Simulation summary

Formula  Symmetry  Case  Theory  Remark  Result
cubic NbN  Fm-3m  pulled along [111] under a steady isostatic pressure of 4 GPa, otherwise free to deform, stress and strain zeroed after pressurization  DFT-r2SCAN  in r2SCAN the structure is unstable, or nearly so, even before it's strained  Nb-N bond length (most elongated bond of this type) under a tensile strain of 0% 2.197 angstrom; Nb-N bond length (most elongated bond of this type) under a tensile strain of 1% 2.198 angstrom; Nb-N bond length (most elongated bond of this type) under a tensile strain of 2.5% 2.201 angstrom; Nb-N bond length (most elongated bond of this type) under a tensile strain of 5% 2.207 angstrom; Nb-N bond length (most elongated bond of this type) under a tensile strain of 7.5% 2.213 angstrom; Nb-N bond length (most elongated bond of this type) under a tensile strain of 10% 2.220 angstrom
α-quartz GeO2  P3121  complex formed by Si at the Ge position and Si at the Ge position, charge 0, C1 symmetry, local vibrational mode: the 14th highest of 16, in a phonon gap  DFT-r2SCAN  its lab check passed, but had no case like this  harmonic isotope shift for ²⁸Si → ³⁰Si at both Si atoms of the defect -2.2 cm⁻¹
(100)-oriented NiO with a clean surface  -  reaction Ni* + GaCl3(g) → [1 Ga in Ni's place, with 1 Cl adsorbed]* + NiCl2(g) at a top Ni atom (originally bonded to 5 O), lateral cell area of 1.38 nm²  r2SCAN+rVV10  not checked against measurements  calculated reaction energy of the conversion reaction 0.01 eV
CH4 adsorbed on GaN(10-10) whose surface Ga and N atoms each bind a single F and a single H, respectively  -  non-dissociative adsorption, θ = 1.01 nm⁻²  RPBE-D3//r2SCAN+rVV10  not checked against measurements  adsorption energy, negative when adsorption is favourable -0.23 eV
HfO2:Sr (Pca2₁, 6.25% cation-site substitution, 3.12% of O sites vacant for charge balance)  -  biaxially strained (-2%) (001) film, single Hf30Sr2O62 SQS, coherent polarization reversal through the tetragonal structure  DFT-PBEsol  not checked against measurements; the tetragonal structure is distorted  ferroelectric switching barrier 70.0 meV per formula unit; energy of the switched state relative to the initial state, with the dopant sites unchanged 69.0 meV per formula unit; ferroelectric polarization Ps along c, half of the total reversal 2P_s 45.9 μC/cm2
*CH3O + *NH3 → *CH3OH + *NH2 on the mixed Hf/N-terminated HfN(100) surface  -  -  RPBE//rev-vdW-DF2  a lower minimum lies just before the saddle; the top lies below the separated reactants or products  transition-state energy relative to the separately adsorbed reactants 1.09 eV
INT2 of the aqueous Br2 oxidation of the In-N bond in the InCl2(H2O)-NH2 cluster model of InN  -  3 further explicit waters, etchant at 1 mol/L, multistep oxidation; at this point: with the bond whole and no new group other than water on the metal after the oxidant has split  B3LYP-D4/C-PCM  -  interatomic distance r(In-N) for the bond to the departing group 2.332 angstrom
a single Fe adatom at an A step (with a square microfacet) of Ru(0001)  -  -  DFT-PBEsol  -  energy change for attachment to the step from the lower terrace, relative to the terrace site -1.014 eV